{"formula": "(010) TaNbAsP surface", "sg": "No. 7", "case": "14.5 Å thin film", "xc": "DFT-PBE", "work function [eV]": 4.0}
{"formula": "Sc₃AlN₄", "sg": "No. 221", "xc": "DFT-PBE", "volume [Å³ per atom]": 11}
{"formula": "GaS", "sg": "P-6m2", "case": "sheet, 4 layers", "xc": "DFT (LDA)", "remark": "doubtful: the cell may not be fully relaxed", "electron affinity [eV]": 4.0}
{"formula": "elemental silver (Ag)", "sg": "No. 225", "xc": "DFT-r2SCAN", "density of states within about 0.4 eV of the Fermi level [states/eV per atom]": 0.283}